First-principles data

[DD-PBE0 on HSE06 geometries] Si2N2O (space group Cmc21), B on Si's site next to N on O's site, charge -1, spin 1/2, about C1 symmetry: net spin on all the B atoms = -0.01 electrons, net spin on all the N atoms = 0.98 electrons, net spin on all the O atoms = 0.01 electrons, net spin on all the Si atoms = 0.02 electrons
[hybrid DFT (HSE06)] BN (space group F4̄3m, cubic), B-site Mn, charge +1, spin 1/2, about D2d symmetry: net spin on all the B atoms = 0.07 electrons, net spin on all the Mn atoms = 1.04 electrons, net spin on all the N atoms = -0.11 electrons
[PBEsol on HSE06 geometries] 4H-SiC (space group P63mc), B on C's site next to P on Si's site, 4H polytype, charge +1, spin 1/2, on the quasi-cubic site of C and the quasi-cubic site of Si, about C1 symmetry: net spin on all the B atoms = 0.21 electrons, net spin on all the C atoms = 0.62 electrons, net spin on all the P atoms = 0.01 electrons, net spin on all the Si atoms = 0.16 electrons
[PBEsol on HSE06 geometries] β-Si₃N₄, Si-site B neighboring Si-site Mg, charge -2, spin 1/2, about Cs symmetry: net spin on all the B atoms = -0.01 electrons, net spin on all the Mg atoms = 0.00 electrons, net spin on all the N atoms = 0.98 electrons, net spin on all the Si atoms = 0.03 electrons